Task: estimate the r2SCAN+rVV10 result for a shorted capacitor of polar (Pca21) ZrO2 (111) between Ru(0001) electrodes (6 cation planes thick, hcp Ru strained to fit the film, abrupt single-domain model, polarization counted from cubic fluorite, with 1 O added for each outermost cation at its top interface) (remark: not checked against measurements).
Answer: difference between the polarities in the two interfaces' mean electron barrier (polarized up minus down) -0.32 eV, energy difference between the polarities (polarized up minus down) -0.52 J/m² and voltage on the top electrode that makes both polarities equally stable (to first order) 0.86 V

Task: estimate the TASK on r2SCAN geometries result for Si$_{3}$Ge:V (P-4m2, [V] = 7.5×10²⁰ cm⁻³, 6.25% of Ge sites) (ordered alloy supercell, periodic charge-neutral doping, pristine r2SCAN lattice constants, SOC not included) (remark: not checked against measurements; the valence band edge is ill-defined).
Answer: shift on doping of the lowest level into which the valence band edge splits (majority spin) -0.259 eV, spectral weight of the lowest level into which the valence band edge splits (majority spin) 77 %, shift on doping of the second-lowest level into which the valence band edge splits (majority spin) 1.242 eV and spectral weight of the second-lowest level into which the valence band edge splits (majority spin) 17 %